Computed values

According to r²SCAN ΔSCF on r²SCAN+rVV10 geometries, an Ir atom (in C10H14IrO4; bonded to 4 O, and to Si of the surface) of the adsorbed product of the step Si-H* + Ir(acac)3 → Si-Ir(acac)2* + Hacac on Si(100)-(2×1), with one H on each dimer atom (coverage 0.85 per nm²) (remark: not checked against measurements; the product may have lower forms; less sure for a transition metal in a compound) has a core-level Ir 4f7/2 binding-energy shift (relative to Ir bonded to 6 O in gaseous Ir(acac)3) of -0.99 eV, an initial-state part of the Ir 4f7/2 shift (relative to Ir bonded to 6 O in gaseous Ir(acac)3) of 0.51 eV and a final-state (screening) part of the Ir 4f7/2 shift (relative to Ir bonded to 6 O in gaseous Ir(acac)3) of -1.50 eV. At the HSE06 ΔSCF on r²SCAN+rVV10 geometries level, an Ir atom (bonded to 9 C) of gaseous (1,5-cyclooctadiene)(ethylcyclopentadienyl)iridium (Ir(EtCp)(cod)) (isolated molecule) (remark: its lab check passed, but lacked some of these elements; less sure for a transition metal in a compound) shows a core-level Ir 4f7/2 binding-energy shift (relative to Ir bonded to 6 O in gaseous Ir(acac)3) of -1.07 eV.